Task: estimate the rMS-RPBEl result for K3NbO2SeS (space group #8) (remark: doubtful: the cell and its end members may not have kept one structure).
Answer: energy of mixing ΔE_mix (reference states: K3NbO2S2 and K3NbO2Se2, both in space group Fmm2) -0.283 meV/atom